DFT (PBEsol) run on tetragonal ordered Cs1.5K0.5In3 (I-4m2, No. 119) finished: ΔEf = -0.2 eV atom⁻¹
vdW-DF2 run on W2SeTe3 (P21/m) finished: ΔEf = 0.0 eV atom⁻¹
MACE-MPA-0 (machine-learned potential) run on Y3Cu2 (Cmmm) finished: ΔEf = -0.2 eV atom⁻¹
MS2 run on rhombohedral SnSr4O6 (R-3c, No. 167) finished: ΔEf = -2.7 eV atom⁻¹
PET-OMAD-S+D3(BJ) (machine-learned potential) run on monoclinic ZnHg2STe2 (Cm, No. 8) finished: ΔEf = -0.2 eV atom⁻¹
DFT (PBEsol) run on Y4Sc3 (I4/mmm) finished: ΔEf = 0.1 eV atom⁻¹
MACE-MPA-0 (machine-learned potential) run on tetragonal PbZrO4 (I4_1/a, No. 88) finished: ΔEf = -2.2 eV atom⁻¹
DFT (r2SCAN) run on BaIrRhP2 (I-4m2) finished: ΔEf = -1.0 eV atom⁻¹
DFT (PBEsol) run on cubic BiAgSr2 (Fm-3m, No. 225) finished: ΔEf = -0.6 eV atom⁻¹
hybrid DFT (HSE06) run on La4Al3O10 (I4/mmm) finished: ΔEf = -3.3 eV atom⁻¹
SCAN run on NaMnCl3 (R-3) (remark: doubtful: it includes the strain energy of another functional's geometry) finished: ΔEf = -1.8 eV atom⁻¹; vs observed: formation enthalpy -214.5 kcal/mol (298 K, solution calorimetry)
DFT (PBEsol) run on V3SbRh12 (Im-3m) finished: ΔEf = -0.4 eV atom⁻¹
rev-vdW-DF2 run on monoclinic ordered W0.5Mo0.5O3 (Pm, No. 6), isolated sheet, 1-layer finished: ΔEf = -2.1 eV atom⁻¹
PET-OMat-S (machine-learned potential) run on monoclinic CoSi (C2/m, No. 12) finished: ΔEf = -0.5 eV atom⁻¹; vs observed: CoSi (FeSi type, P213): formation enthalpy -24 kcal/mol
PET-OMAD-S (machine-learned potential) run on monoclinic ordered MgTe0.25S0.75 (Cm, No. 8) finished: ΔEf = -1.2 eV atom⁻¹
SevenNet-0 (machine-learned potential) run on rhombohedral HfCaO3 (R-3, No. 148) finished: ΔEf = -3.4 eV atom⁻¹; vs observed: HfCaO3 (Pnma): formation enthalpy -433 kcal/mol (298 K)